Computed values

Crystal	Space group	Method	Result	expt.
C20H24As2Cl2O4S4	P-1	r²SCAN+rVV10 shifted to the HSE06 gap	long-wavelength refractive index 1.90; high-frequency relative permittivity 3.62; refractive index at 589 nm 1.97; long-wavelength birefringence 0.163; birefringence (λ = 589 nm) 0.189; V-number 17	-
Y12Ni6Au	Im-3	r2SCAN	Fermi-level DOS projected onto Y 4d orbitals (per eV per Y atom) 1.11; Fermi-level DOS projected onto Ni 3d orbitals (per eV per Ni atom) 0.44; Fermi-level DOS projected onto Au 5d orbitals (per eV per Au atom) 0.033	-
Na3Tl2InO6	C2/m	r²SCAN shifted to the HSE06 gap	calculated absorption onset relative to the band gap 0.67 eV; lowest photon energy with direct absorption coefficient α_dir ≥ 10 μm⁻¹ 3.40 eV; coefficient of direct absorption for 589 nm light 0.00 per μm; photovoltaic efficiency limit of a 0.5 μm film from direct optical transitions 6.6 %	-
Co4AuSe8	F-43m	r2SCAN	Fermi-level DOS projected onto Co 3d orbitals (per eV per Co atom) 0.73; Fermi-level DOS projected onto Au 5d orbitals (per eV per Au atom) 0.40; Fermi-level DOS projected onto Se 4p orbitals (per eV per Se atom) 0.59	-
Ag5Zn3	P4/mmm	r2SCAN	ΔHf 0.0 eV per atom	-
Ni2SbAs	Pbcm	r2SCAN	unscreened plasma energy of the conduction electrons 5.85 eV; minimum unscreened plasma energy over polarizations 5.76 eV; energy of the lowest plasmon mode 18.65 eV; −ε1/ε2 at 633 nm 0.70; solar absorptance αs (opaque) 34 %; luminous transmittance T_lum for a 10 nm thin film 35 %	-
Ca2Cu3AgSb4	P-4m2	r2SCAN	absorptive part of the interband relative permittivity at 0.5 eV 34; absorptive part of the interband relative permittivity at 0.75 eV 17; absorptive part of the interband relative permittivity at 1 eV 11; absorptive part of the interband relative permittivity at 1.25 eV 6.4; absorptive part of the interband relative permittivity at 1.5 eV 4.9; absorptive part of the interband relative permittivity at 2 eV 13	-
HfCoGa2	I4mm	r2SCAN	elastic constant C11 235 GPa; elastic constant C12 105 GPa; elastic constant C13 115 GPa; elastic constant C33 251 GPa; elastic constant C44 103 GPa; elastic constant C66 84.0 GPa	-
Tl2CeBiS4	P2/m	HSE06	calculated direct gap Eg^dir 1.72 eV	-
AgAlS2 (silver aluminium sulfide)	P3m1	r²SCAN + SOC	spin-splitting energy ΔE (VB) 17 meV; spin splitting of the conduction band 0.00 meV	-
Ru2Be3	P4/mbm	r2SCAN	absorptive part of the interband relative permittivity at 0.5 eV 17; absorptive part of the interband relative permittivity at 0.75 eV 23; absorptive part of the interband relative permittivity at 1 eV 33; absorptive part of the interband relative permittivity at 1.25 eV 36; absorptive part of the interband relative permittivity at 1.5 eV 33; absorptive part of the interband relative permittivity at 2 eV 25	-
ScPt6Al	P4/mmm	r2SCAN	unscreened plasma energy of the conduction electrons 4.60 eV; minimum unscreened plasma energy over polarizations 4.41 eV; energy of the lowest plasmon mode 20.79 eV; solar absorptance αs (opaque) 41 %; luminous transmittance T_lum for a 10 nm thin film 15 %; spectral width of the hyperbolic regime 0.00 eV	-
FeAu3	P4/mmm	r2SCAN	number of 3d electrons per iron atom in filled states 6.6; band center ε_3d − EF of occupied Fe states -3.31 eV; number of 5d electrons per gold atom in filled states 9.7; band center ε_5d − EF of occupied Au states -4.57 eV	-
C9H7FN2O	P212121	r²SCAN+rVV10	mean C Bader volume 9.7 Å³; mean H Bader volume 5.0 Å³; mean O Bader volume 16.7 Å³; mean N Bader volume 12.8 Å³; mean F Bader volume 16.9 Å³	-
Pd3In2Bi2	R-3m	HSE06	calculated electronic band gap Eg with SOC included 0.00 eV	-
SrAgF4	I4/mcm	r²SCAN shifted to the HSE06 gap	refractive index perpendicular to the c axis at 589 nm 1.60; nc(589 nm) 1.71	-
Rb2Se	Pnma	r²SCAN+rVV10	VB1–VB2 splitting 0.00 eV	-
Ag3In2(PO4)3	C2/c	r2SCAN	cell volume per atom 12 Å^3/atom	-
SrCuGa3	Cmcm	r2SCAN	cell volume per atom 20 Å^3/atom	-
Ca4Sn2N	I41/amd	HSE06	calculated electronic band gap Eg with SOC included 0.00 eV	-
Sc2ZrPd4Si4	Immm	r2SCAN	shear modulus G 82.7 GPa; E 211 GPa; Poisson ratio (ν) 0.27; mass density 6.76 g cm⁻³; inverse volume compressibility 156 GPa; universal elastic anisotropy index 0.05	-
C17H14CoN2O4	P-1	r²SCAN+rVV10	number of 2p electrons per nitrogen atom in filled states 3.6; occupied N 2p band centre relative to the VBM -5.48 eV; number of 1s electrons per hydrogen atom in filled states 0.7; occupied H 1s band centre relative to the VBM -6.18 eV; number of 3d electrons per cobalt atom in filled states 7.2; occupied Co 3d band centre relative to the VBM -1.89 eV	-
Mn6CoIr	Cmmm	r2SCAN	magnetisation μ0M 0.91 T; spin polarization at EF -33 %	-
Mo2N	P63/mmc	r2SCAN	C_abs/V of a small sphere in water (400–700 nm) 9.0 μm²/μm³; C_abs/V of a small sphere in water (700–1350 nm) 4.8 μm²/μm³	-
Na2CeNpBr8	P-1	r²SCAN+U	electron effective mass m* 14.00 m0	-
RaCaMgAs2	Cmc21	r²SCAN+rVV10 shifted to the HSE06 gap	index of refraction along a at a wavelength of 589 nm 3.38; refractive index at 589 nm for light polarized along b 3.60; nc(589 nm) 3.30	-
B8O	Cm	r2SCAN	n-type DOS effective mass 2.0 m0; NC (300 K) 6.9e+19 cm^-3; energy difference between the first and second conduction bands 0.96 eV; valence-band hole effective mass 0.57 m0; valence band DOS mass 0.59 m0; effective density of states at the valence band edge at 300 K 1.1e+19 cm^-3	-
LiSrAl3N4	P-1	r2SCAN	r2SCAN gap without SOC 3.45 eV	band gap 4.7 eV
Rb2NaAsO4	P21/m	r2SCAN	ΔHf -1.9 eV per atom	-
K5Ti3F14	P4/mnc	r²SCAN+U	E above hull 0.0 meV atom⁻¹; mass density 2.89 g cm⁻³	-
MgRh4	I4/m	r2SCAN	unscreened plasma energy of the conduction electrons 3.60 eV; minimum unscreened plasma energy over polarizations 3.41 eV; energy of the lowest plasmon mode 8.35 eV; −ε1/ε2 at 633 nm 0.58; solar absorptance αs (opaque) 26 %; luminous transmittance T_lum for a 10 nm thin film 11 %	-
Fr2KYbCl6	Fm-3m	r²SCAN+rVV10	Yb-site μ_spin magnitude (incl. SOC) 0.82 Bohr magnetons; total spin moment M_spin with spin–orbit coupling (SOC) 0.91 μB per formula unit	-